cubic MnRhSb (space group F-43m) was studied in DFT-PBEsol, where its DOS near EF (about ±0.2 eV) equals 0.614 states/eV per atom, its ⟨vF⟩ equals 4.252 10⁵ m/s, its spin polarization near the Fermi level equals 23.12 % and its largest atomic spin magnetic moment equals 3.440 μ_B.
The (101) surface of Ti2Cr (space group I4/mmm) (14.5 Å film) was studied in DFT (LDA), where its DOS near EF (about ±0.2 eV) equals 1.658 states/eV per atom.
A (010)-oriented surface of monoclinic Ba6O5F (space group C2/m) (11.6 Å thin film) was studied in optB88-vdW, where its DOS near EF (about ±0.2 eV) equals 0.217 states/eV per atom.
Within DFT-PBEsol, Ta3W4Mo2 (space group P-3m1) is found to have a DOS near EF (about ±0.2 eV) of 0.464 states/eV per atom, a Hill-averaged shear modulus GH of 113.1 GPa, an aggregate Young's modulus Y (VRH) of 298.2 GPa, an elastic stiffness coefficient c11 of 414.8 GPa, an elastic stiffness coefficient c12 of 200.7 GPa and an elastic stiffness coefficient c13 of 202.9 GPa.
Within HISS, tetragonal PdNi4Cu4 (space group I4/mmm) is found to have a DOS near EF (about ±0.2 eV) of 0.238 states/eV per atom, a spin polarization near the Fermi level of -17.49 % and a largest atomic spin magnetic moment of 0.956 μ_B.
Within DFT-r2SCAN, a (100)-oriented surface of monoclinic Co3PtPd2 (space group C2/m) (5.5 Å thin film) is found to have a DOS near EF (about ±0.2 eV) of 0.855 states/eV per atom, a spin polarization near the Fermi level of -65.31 % and a largest atomic spin magnetic moment of 2.202 μ_B.
Within DFT-HSE06, a (11-20)-oriented surface of rhombohedral Ti2RhC (space group R-3m) (7.4 Å thin film) is found to have a DOS near EF (about ±0.2 eV) of 0.441 states/eV per atom.
A (110)-oriented surface of cubic BaSrIn (space group F-43m) (11.5 Å thin film) was studied in DFT-r2SCAN, where its DOS near EF (about ±0.2 eV) equals 1.488 states/eV per atom.
A (100)-oriented surface of tetragonal V5W2Cr (space group I4/mmm) (6.3 Å thin film) was studied in DFT-PBEsol, where its DOS near EF (about ±0.2 eV) equals 1.304 states/eV per atom.
Within DFT-r2SCAN, a (110)-oriented surface of tetragonal Ti2TaGe (space group P4/mmm) (7.0 Å thin film) is found to have a DOS near EF (about ±0.2 eV) of 0.904 states/eV per atom.
The (10-11) surface of W7Cr6 (space group R-3m) (12.4 Å film) was studied in DFT-PBEsol, where its DOS near EF (about ±0.2 eV) equals 1.037 states/eV per atom.
A (0001)-oriented surface of rhombohedral Ta2W5 (space group R-3m) (12.9 Å thin film) was studied in DFT (LDA), where its DOS near EF (about ±0.2 eV) equals 0.666 states/eV per atom.
Within r2SCAN+D3(BJ)-ATM, a (100)-oriented surface of orthorhombic ZrMo2B4 (space group Immm) (7.8 Å thin film) is found to have a DOS near EF (about ±0.2 eV) of 0.434 states/eV per atom.
Within DFT-r2SCAN, Cu2I3 (space group Cc) is found to have a DOS near EF (about ±0.2 eV) of 0.858 states/eV per atom.
Within DFT-HSE06, the (100) surface of Pd2Au2Bi (space group P4/mbm) (14.5 Å film) is found to have a DOS near EF (about ±0.2 eV) of 0.311 states/eV per atom.
A (001) film of SrZn (~12 Å thick) was studied in DFT-HSE06, where its DOS near EF (about ±0.2 eV) equals 0.674 states/eV per atom.